Within PBEsol, Sn$_{6}$AuPd in R$\bar{3}$ is found to have a K$_{0}$ of 69 GPa.
InSbSTe2 in Cm was studied in HSE06 (remark: doubtful: it includes the strain energy of another functional's geometry), where its E$_{f}$ equals 0.07 eV atom⁻¹.
PtCdBa in P4/nmm was studied in PBEsol (remark: doubtful), where its nearest-neighbor distance averaged over all atoms equals 2.990 Å, its lattice constant c equals 7.956 Å and its Cd-site bond length averaged over the 4 nearest neighbours equals 2.845 Å.
Within PET-OMat-S (machine-learned potential), NiCoFe$_{2}$Ti in P4mm is found to have an E$_{f}$ of -0.05 eV atom⁻¹.
HgBr3 in C2 was studied in RS-DDH, where its computed E$_{gap}$ equals 3.59 eV.
Mg3HgZnSe5 in R3m was studied in HSE06, where its V/N equals 26.3 Å³/atom.
ordered InTe$_{0.5}$S$_{0.5}$ in P4/mmm was studied in LDA, where its V/N equals 24.9 Å³/atom.
Within vdW-DF2, Hg$_{3}$Ni$_{2}$Zr in P6/mmm is found to have an E$_{f}$ of 0.55 eV atom⁻¹.
Within PET-OMAD-S (machine-learned potential), AgGe2P3 in Imm2 is found to have a Voigt–Reuss–Hill shear modulus of 33.52 GPa, an E$_{Hill}$ of 88.11 GPa, a VRH Poisson's ratio of 0.314, a longitudinal acoustic velocity (polycrystalline average) of 5.159 km/s, a shear sound speed (polycrystalline) of 2.685 km/s and an elastic Debye temperature θ$_{D}$ of 326.3 K.
Zn$_{2}$Mo in Cmcm was studied in PET-OMat-S (machine-learned potential) (remark: without LO-TO splitting), where its ω$_{max}$(Γ) equals 236 1/cm.
Within HSE03, Mo3IrPtAl3 in P3 (P3 order with 58% unlike pairs) is found to have an average DOS within approximately ±0.4 eV of the Fermi level of 0.623 states/eV per atom.
W$_{8}$Al in I4/mmm was studied in r2SCAN, where its cell parameter a equals 9.502 Å, its lattice constant c equals 3.154 Å, its calculated density equals 17.47 g/cm^3 and its nearest-neighbor distance averaged over all atoms equals 2.707 Å.